| compound | space group | system | functional | remark | work function [eV] | experiment |
|---|---|---|---|---|---|---|
| Li2CuAlAs2(11-20) slab | No. 160 | t_film = 6.2 Å | DFT (PBEsol) | - | 4.1 | - |
| HfTi2N3 | I4/mmm | (110) surface, 8.7 Å film | DFT (PBEsol) | - | 2.5 | - |
| RhCo(11-20) slab | No. 187 | t_film = 5.2 Å | vdW-DF-cx | - | 4.4 | - |
| CoFe(010) slab | No. 65 | t_film = 4.0 Å | RPBE | - | 4.5 | - |
| WPdSi(001) slab | No. 62 | t_film = 7.5 Å | DFT (PBE) | - | 4.6 | - |
| WSe2 | - | nanosheet | DFT (PBE) | doubtful | 4.9 | - |
| KIn2Ga2 | I4/mmm | (100) surface, 4.6 Å film | DFT (PBE) | - | 3.2 | - |
| LiAuSn | - | (10-10) film, about 8 Å thick, with Mg for the outermost Sn | DFT (PBEsol) | - | 3.5 | - |
| Ni | Fm-3m | (001) surface, 8.7 Å film | DFT (PBE) | - | 4.9 | work function = 5.22 eV ((001) face) |
| Sc2Al | P63/mmc | (10-10) surface, 12.6 Å film | DFT (PBEsol) | - | 3.7 | - |
| Heusler LiAg2In(110) slab | No. 225 | t_film = 9.4 Å | r2SCAN meta-GGA | - | 4.0 | - |
| CdO | - | (001)-oriented film, about 12 Å thick, with iron in place of the outermost cadmium | DFT (PBEsol) | - | 4.0 | - |
| orthorhombic PtSi(100) slab | - | t_film = 11.2 Å | DFT (PBE) | - | 5.0 | PtSi (Pnma): work function = 5.4 eV (300 K) |
| HfC | - | (001)-oriented film, about 12 Å thick, with vanadium in place of the outermost hafnium | DFT (PBEsol) | - | 4.5 | - |
| Hf3CN2(110) slab | No. 139 | t_film = 6.9 Å | rev-vdW-DF2 | - | 3.0 | - |
| ordered Ta0.25Nb0.75S2(100) slab | No. 65 | t_film = 8.5 Å | DFT (PBEsol) | - | 5.2 | - |